Simulation summary

Formula; Symmetry; Theory; Near-Fermi-level density of states (DOS, window half-width ≈ 0.4 eV) [states/eV per atom]
ZrInN2; Fd-3m, no. 227; HSE06; 0.296